{"formula": "non-crystalline Ga-Zn oxide of metal composition Ga:Zn = 2:1", "case": "Ga atom (bonded to 4 O; 3.64 Å from the defect) at interstitial H (charge +1; as a hydroxyl; nearest metals Ga at 2.3 Å, Zn at 2.4 Å, Ga at 2.5 Å, Ga at 2.5 Å and Zn at 2.6 Å)", "xc": "LAK on r2SCAN geometries", "remark": "such values missed their lab check; a learned potential made the glass", "C_Q (e²qQ/h) of ⁷¹Ga [MHz]": -15.9}